Crystal	Space group	Theory	Result
Li2NpSnCl8	P-1	r²SCAN+U	E_hull 85 meV per atom; mass density 3.21 g/cm³
K2Co3O6	C2	r²SCAN+U	formation energy -1.36 eV atom⁻¹
orthorhombic La3Ru2Ga7	Cmmm	r2SCAN meta-GGA	ruthenium electric field gradient (Vzz) 0.85 ×10²¹ V/m²; EFG asymmetry (Ru) 0.15; absolute value of the nuclear quadrupole coupling constant of ruthenium 9.46 MHz; highest ν_NQR(Ru) 2.83 MHz
Y2MnCo3	P63/mmc	r2SCAN meta-GGA	DOS at EF 0.71 per eV per atom
tetragonal La2MgBi4	P-4m2	r²SCAN+rVV10	lanthanum 5d density of states at the Fermi energy per eV per lanthanum atom 0.19; lanthanum 4f density of states at the Fermi energy per eV per lanthanum atom 0.069; bismuth 6s density of states at the Fermi energy per eV per bismuth atom 0.010; bismuth 6p density of states at the Fermi energy per eV per bismuth atom 0.39
ScCoCuIn	F-43m	r2SCAN meta-GGA	bulk modulus K 108 GPa
rhombohedral NaCa2GaCl6	R3	r²SCAN with spin–orbit coupling	spin splitting of the valence band 3 meV; spin splitting of the conduction band 0.00 meV
tetragonal Sc4Ru5Al	P4/mmm	r2SCAN meta-GGA	interband imaginary permittivity ε″ at 0.5 eV 68; interband imaginary permittivity ε″ at 0.75 eV 28; interband imaginary permittivity ε″ at 1 eV 12; interband imaginary permittivity ε″ at 1.25 eV 6.8; interband imaginary permittivity ε″ at 1.5 eV 7.0; interband imaginary permittivity ε″ at 2 eV 7.6
cubic Fr2SnI6	Fm-3m	r²SCAN+rVV10 shifted to the HSE06 gap	α_dir(589 nm) 6.8 per μm; η_max of an ideal 0.5 μm thick solar cell (direct transitions only) 18.4 %
FeNiAs	Pm	r2SCAN meta-GGA	C46 -1.8 GPa
hexagonal Hf6MnSi2	P-62m	r2SCAN meta-GGA	magnetization M 0.28 μ_B/atom
Hf2CrB6	P6/mmm	r2SCAN meta-GGA	magnetization 0.31 T; Fermi-level spin polarization 48 %
tetragonal CaLaPt	P4/mmm	r2SCAN meta-GGA	C11 90.3 GPa; C12 51.9 GPa; C13 23.0 GPa; C33 86.6 GPa; C44 13.4 GPa; C66 29.6 GPa
triclinic Mn2Sb3O5I3	P-1	r²SCAN+U+rVV10	C11 70.3 GPa; C12 7.6 GPa; C13 13.7 GPa; C22 27.9 GPa; C23 12.2 GPa; C33 43.5 GPa
orthorhombic Fr3LiPb4	Cmcm	r2SCAN meta-GGA	E_hull 0.0 meV per atom; mass density 6.97 g/cm³; SOC-corrected formation energy -0.395 eV atom⁻¹
orthorhombic BiIn2Se4I	Pnma	r²SCAN shifted to the HSE06 gap with spin–orbit coupling	long-wavelength refractive index 2.97; electronic part of the relative permittivity (εel) 8.84; RI at 589 nm 3.58; long-wavelength refractive-index anisotropy 0.202; birefringence at 589 nm 0.540; photon energy at which the direct absorption coefficient reaches 1 μm⁻¹ 1.82 eV